DFT results

Formula, Symmetry, System, Functional, Remark, Result, expt.
calcite-type MnCO3, -, (10-10) in-plane biaxial strain of -1%, SCAN, -, maximum spin magnetic moment on a single atom 4.554 Bohr magnetons, "unstrained MnCO3 (calcite, R-3c): ordered moment = 5 μB (for Mn)"
Sr5Co2V3O14, P-3m1, -, PBE+U, -, maximum spin magnetic moment on a single atom 2.620 Bohr magnetons, -
Cs3BrI2, P4/mmm, -, PET-OMAD-S (machine-learned potential), -, volume per atom 43 Å³/atom, -
Ge3Si3N8, R3, -, LDA, doubtful: it includes the strain energy of another functional's geometry, E_f -1.0 eV per atom, -
TaV2ReS8, P2/m, -, optB88-vdW, -, DOS within ~0.4 eV of EF 0.641 states/eV per atom, -
InGaCl2Br2, C2/m, -, rev-vdW-DF2, -, "density 4.274 g/cm3; average nearest-neighbor distance 2.592 angstrom; lattice parameter a 11.55 angstrom; b 3.691 angstrom; cell length c 8.176 angstrom; ∠(a, c) of the conventional cell 112.2 degrees", -
cristobalite-type BPO4, -, (001) in-plane biaxial strain of +0.75%, HSE06@PBE, -, computed smallest direct gap 9.717 eV, -
Ba2ZrTiO6, Pmm2, -, r²SCAN, -, effective mass of electrons 1.85 m₀, -